amorphous InGaZnO4, In atom (neighbours O at 2.07, 2.14, 2.20, 2.24, 2.40 and 2.51 Å; H at 2.13 Å; nearest metal In at 3.21 Å; 2.13 Å from the defect) at interstitial H (charge 0; as H on metal; nearest metals Zn at 1.7 Å, In at 2.1 Å, In at 2.7 Å, In at 3.1 Å and Ga at 3.3 Å) by DFT-r2SCAN (remark: a learned potential made the glass; the structure isn't a minimum in HSE06; this method's Ga and In couplings were 30 to 70% too small in two measured radicals; the isotropic part lacks core polarization; this form is never the stable one in HSE06) => ¹¹⁵In isotropic hyperfine coupling constant -181 MHz, A_min(¹¹⁵In) (hyperfine principal value of smallest magnitude) -158 MHz, A_mid(¹¹⁵In) (hyperfine principal value of intermediate magnitude) -190 MHz, ¹¹⁵In HFCC (largest-magnitude principal component) -195 MHz
H⁺ release from aqueous [BaF(H2O)7]⁺ to form dissolved [BaF(OH)(H2O)6] by ωB97M-V/SMD//B3LYP-D4 with 12 explicit outer waters (remark: this method missed its lab check; the method's mean absolute error on like measurements is 1.6 log units) => acid dissociation exponent at 25 °C 14.9, ΔG°_rxn(25 °C) 85.1 kJ mol⁻¹
gas-phase ion-pair formation e⁻ + RhCp(CO) → RhCp⁻ + CO⁺ + e⁻ by r²SCAN-D4//ωB97X-D3(BJ) (remark: not checked against measurements; a ground state's spin is unsure) => thermochemical threshold at 0 K 15.38 eV
reaction 1/2 [RuCl2(CO)3]2(g) + 1/3 B2H6(g) → Ru(s) + 2/3 BCl3(g) + 3 CO(g) + H2(g) by RPBE//rev-vdW-DF2 (remark: this method missed its lab check, putting depositions too far uphill) => reaction energy (electronic) 1.86 eV, reaction free energy at 200 °C with each gas at 1 bar -1.03 eV, reaction free energy at 300 °C with each gas at 1 bar -1.57 eV, reaction free energy at 400 °C with each gas at 1 bar -2.09 eV
SiPh(OMe)3 adsorbed on Si0.5Ge0.5(100)-(2×1), with one H on each dimer atom, not dissociated, surface concentration 0.41E14 cm-2 by rev-vdW-DF2//r²SCAN+rVV10 (remark: not checked against measurements; one random arrangement of the alloy) => E_ads (negative for stable adsorption) -0.49 eV
bare monoclinic HfO2(-111), surface Hf atom (bonded to 6 O, and to F of the adsorbate; 1.2 Å below the adsorbate-free surface's top heavy atom) beside intact adsorbed SF6, coverage 0.76 per nm² by r²SCAN+rVV10 => distance from Hf to its nearest bonded O neighbour 2.01 Å, distance from Hf to its farthest bonded O neighbor 2.23 Å, Hf–F bond length to the adsorbate 2.63 Å
initially unpassivated, dimerized silicon (100) in the buckled p(2×2) structure, after taking up 6.8 HBr per nm² by adsorption, cell area 1.18 nm² by rev-vdW-DF2//r²SCAN+rVV10 (remark: a rebuilt layer, which a real surface needn't reach; r2SCAN+rVV10 missed its lab check on level shifts) => modification-induced vacuum level shift, measured against the potential deep inside the slab 0.40 eV
NO on clean Pt(111), not dissociated, surface concentration 0.94E14 cm-2 by r²SCAN+rVV10 (remark: the program warned about an electronic state) => net Bader charge of the adsorbate -0.40 e, ΔWF on adsorption 0.07 eV, absolute value of the Hirshfeld magnetic moment on the adsorbate 0.00 μB
amorphous indium gallium zinc oxide with an atomic ratio of In:Ga:Zn = 3:1:2, In atom (bonded to 5 O; to 6 O without the defect; 3.21 Å from the defect) at interstitial H (charge -1; as a hydroxyl; nearest metals In at 2.3 Å, In at 2.4 Å, In at 2.4 Å, In at 2.8 Å and In at 2.9 Å) by DFT-r2SCAN (remark: not checked against measurements; a learned potential made the glass; it may ionize in a larger cell; metals trap two of the electrons, and in HSE06 such forms are almost never as stable as charge +1; without the cell's charged background, about 0.2 eV higher per unit of positive charge; with the core hole its sign may differ) => initial-state In 1s core-level binding energy shift relative to the In average in the defect-free film -0.36 eV, initial-state In 1s core-level binding energy shift relative to the same atom in the defect-free structure 0.03 eV
hexagonal close-packed titanium, substitutional Pd (PdTi) by DFT-r2SCAN (remark: the same calculation in PBEsol missed its lab check) => algebraically smallest eigenvalue of Pij, the elastic dipole tensor (positive if the crystal expands) -3.1 eV, second-largest principal component of the elastic dipole tensor (positive if the defect expands the lattice) -3.1 eV, largest principal value of the elastic dipole tensor (positive for lattice expansion) -3.0 eV
gaseous SeH(SMe), name: hydrido(methanethiolato)selenium by B2GP-PLYP-D3(BJ)//ωB97X-D3(BJ) (remark: not checked against measurements) => vertical ionization energy 9.12 eV, adiabatic IE 8.23 eV, adiabatic electron affinity EA_ad 0.65 eV, vertical detachment energy (VDE) of the anion 1.89 eV
MoN (Pnma), interstitial H, most stable site, H next to 3 Mo and 4 N, H taken from H2 gas by DFT-r2SCAN (remark: not checked against measurements; the defect's cell may have distorted, which slightly raises its energy) => heat of solution without zero-point correction 1.92 eV, solution energy E_sol including zero-point energy 2.05 eV
bixbyite indium oxide, Li interstitial (Li(i)), chemical potentials referenced to the elemental phases by r²SCAN with HSE06 band edges (remark: a lower state may be missing; not checked against measurements) => ΔHf (EF = E_VBM + Eg/2) -2.46 eV, lowest-formation-energy charge state at midgap 1 e
CuAl2 (I4/mcm), (211) surface, outer planes as cut: Cu/Cu/Al/Al at depths of 0.0/1.2/1.4/1.7 Å, axes: 6.0 × 6.0 × 4.9 Å by r²SCAN+rVV10//rev-vdW-DF2 (remark: not checked against measurements; in this method the crystal is unstable against its neighbouring phases) => surface energy (at mid-range chemical potentials) 1.9 J/m^2
wurtzite gallium nitride, substitutional Cu impurity at the Ga site (CuGa), net magnetization 3 μB (q = +1), 2 μB (q = 0) by DFT-HSE06 (remark: such values missed their lab check) => ΔE_rel at q = +1, initial geometry q = 0 0.35 eV, HR factor, q = +1, starting at the q = 0 geometry 7.6, effective mode energy in charge state +1, one-dimensional +1/0 configuration coordinate 33 meV, ΔE_rel at q = 0, initial geometry q = +1 0.36 eV, HR factor, q = 0, starting at the q = +1 geometry 7.8, effective mode energy in charge state 0, one-dimensional +1/0 configuration coordinate 36 meV
splitting of the Ge-Ge bond by HF under aqueous conditions in the Ge(GeH3)F2-GeH3 cluster representing germanium, adduct-free direct pathway, 1 M etchant, 3 added explicit waters by PBE0-D3(BJ)/SMD//B3LYP-D4 (remark: this method missed its lab check; the change with temperature is unreliable; ωB97M-V's barriers for Ge and SiGe are far above those from measured etch rates) => decadic logarithm of the Eyring–Polanyi rate per bond in s⁻¹ at 80 °C with etchant at 1 mol dm⁻³ -10.6
amorphous In-Ga-Zn oxide (In:Ga:Zn = 1:1:4), Zn atom (bonded to 4 O; 3.87 Å from the defect) at an O vacancy (charge +2; the missing O was bonded to 1 In, 1 Ga and 2 Zn; nearest metals Ga at 2.0 Å, Zn at 2.1 Å, Zn at 2.6 Å, In at 2.7 Å and Zn at 3.2 Å) by LAK on r²SCAN geometries (remark: such values missed their lab check; a learned potential made the glass; includes a lasting rearrangement of the glass) => ⁶⁷Zn NQCC (C_Q) -15.6 MHz
MoH2Cp2 adsorbed on Mo/N-terminated β-Mo2N(001) by r²SCAN+rVV10//rev-vdW-DF2 (remark: the same calculation in rev-vdW-DF2 missed its lab check) => adsorption energy (negative values indicate binding) -4.25 eV, formation energy (reference species: Mo(s), CH4(g), H2(g)) 8.93 eV
O-O dimer formed by self-trapped holes (peroxide, defect charge +2) in an amorphous oxide with cation ratio In:Ga:Zn = 4:2:3, on atoms no more than a few Å from an O site at the VB top that originally had one Ga–O bond of 1.83 Å and Zn–O bonds of 1.89 and 1.92 Å by DFT-HSE06 (remark: a learned potential made the glass; not checked against measurements, and a related check on crystals missed; a single hole may be bound too weakly; one site in one model) => effective correlation energy U_eff -0.90 eV
boron arsenide (BAs) (F-43m), 1/6[11-2](111) slip, glide set, n = 2×10²⁰ cm⁻³ by HSE06 on r²SCAN geometries (remark: not checked against measurements) => unstable stacking fault energy γ_usf with relaxation only normal to the slip plane 2605 mJ/m², γ-surface energy at the full slip vector, atoms relaxed only perpendicular to the slip plane 58.7 mJ/m²
amorphous Ga-Zn oxide (Ga:Zn = 1:2), Ga atom (bonded to 4 O; 3.65 Å from the defect) at an O vacancy (charge +2; the missing O was bonded to 1 Ga and 2 Zn; nearest metals Zn at 2.1 Å, Ga at 2.5 Å, Zn at 2.5 Å, Ga at 2.6 Å and Ga at 3.7 Å) by HSE06 on r²SCAN geometries (remark: such values missed their lab check; a learned potential made the glass) => gallium-71 quadrupolar coupling C_Q 14.1 MHz
the reaction Al(CH3)2Br* → Al(CH3)Br* + CH3* on Al/Sc-terminated Al3Sc(111) by harmonic transition-state theory on rev-vdW-DF2 (remark: this method missed its lab check on barriers) => log10 of the forward rate constant in s⁻¹ at 200 °C 7.7, log10 of the forward rate constant in s⁻¹ at 300 °C 8.5, log10 of the forward rate constant in s⁻¹ at 400 °C 9.1, 300 °C reverse rate constant per site at unit coverages, log10(k/s⁻¹) 7.3, log10 of the probability of reaction per surface impingement from the gas at 300 °C 0.0
exchange reaction Co(CH2CHCH2)(CO)3(g) + AlCl3(g) → CoCl(CO)3(g) + Al(CH2CHCH2)Cl2(g) by transition-state theory with Eckart tunneling on PBE0-D3(BJ)//ωB97X-D3(BJ) (ωB97X-V for some structures) (remark: not checked against measurements; needs a change of spin, so may be far slower; overstated, as the saddle lies below the reactants) => log10 k (k in cm³ molecule⁻¹ s⁻¹, 100 °C, singlet path, high-pressure limit) -15.8, log10 k (k in cm³ molecule⁻¹ s⁻¹, 200 °C, singlet path, high-pressure limit) -14.9, log10 k (k in cm³ molecule⁻¹ s⁻¹, 300 °C, singlet path, high-pressure limit) -14.9, log10 k (k in cm³ molecule⁻¹ s⁻¹, 400 °C, singlet path, high-pressure limit) -14.9
the reaction PF2* → PF* + F* on Ru/Si-terminated CsCl-type RuSi(110) by RPBE//rev-vdW-DF2 (remark: not checked against measurements) => surface reaction energy ΔE, each adsorbate in its own cell 0.20 eV